Simulation summary

Ti-Zn-Al compound Ti3Zn2Al [P4/mmm, no. 123] / DFT-PBEsol / elastic tensor component C33: 166.7 GPa / elastic tensor component C44: 111.6 GPa / polarization-averaged intraband plasma energy: 4.063 eV / ωp (basal plane): 4.509 eV / intraband plasma energy for polarisation parallel to the c axis: 2.977 eV / direction-averaged resistivity scaling figure of merit (ρ0λ): 10.02 10⁻¹⁶ Ω m²
ordered Ga0.6In0.4Bi [I-4m2, no. 119], (100) biaxial strain, ε = +1.6% / HSE12 / D(E) averaged from about 0.2 eV below to about 0.2 eV above EF: 0.031 states/eV per atom / energy difference ΔE with respect to the unstrained lattice: 4.583 meV/atom / avg. in-plane stress (+ = tension): 1.282 GPa
fluorite-type AuIn2, (110) biaxial strain, ε = +1% / DFT-HSE06 / D(E) averaged from about 0.2 eV below to about 0.2 eV above EF: 0.308 states/eV per atom / mean Fermi speed: 13.71 10⁵ m/s / energy difference ΔE with respect to the unstrained lattice: 0.984 meV/atom / avg. in-plane stress (+ = tension): 0.634 GPa
zinc scandium selenide (ZnScSe2) [P4/mmm, no. 123], using the MgScSe2 cell parameters / HISS / D(E) averaged from about 0.2 eV below to about 0.2 eV above EF: 0.319 states/eV per atom / mean Fermi speed: 8.001 10⁵ m/s
AcCuSeO6 [P312] / DFT-HSE06 (remark: doubtful: two programs disagree under PBEsol) / calculated bandgap: 2.6 eV
Ca-Ru-Al compound CaRu2Al3 [P4/mmm, no. 123] / HISS / volume: 16 Å³/atom
OsIr7 [Fm-3m] / DFT-PBEsol / volume: 14 Å³/atom
ordered GaP0.4Sb0.6 [I-4m2, no. 119] / PET-OMat-S+D3(BJ) (machine-learned potential) / Voigt–Reuss–Hill shear modulus: 34.09 GPa / polycrystalline Young's modulus (Hill): 85.87 GPa / elastic tensor component C11: 113.0 GPa / elastic tensor component C12: 23.86 GPa / elastic tensor component C13: 43.70 GPa / elastic tensor component C33: 87.73 GPa
β1-Cu3Al / mBEEF / volume: 12 Å³/atom
magnesium tin zinc telluride (MgSnZn2Te4) [I-4, no. 82] / HSE12+SOC / calculated direct band gap: 1.910 eV / directionally averaged hole effective mass (harmonic mean): 0.576 m_e
Ta6Zn2GaAl3 [C2] / DFT-r2SCAN / crystallographic density Dx: 11.64 g/cm³ / avg. NN distance rNN: 2.626 Å / a-axis lattice constant: 8.852 Å / b-axis length: 10.52 Å / lattice constant c: 5.118 Å / conventional unit cell angle β: 125.1 °
potassium tantalum bismuth oxide (K3Ta2BiO9) [P-3m1, no. 164], (0001) biaxial strain, ε = +1.5% / MACE-MPA-0 (machine-learned potential) / lowest optical phonon frequency at Γ (imaginary shown as negative): 103.9 cm-1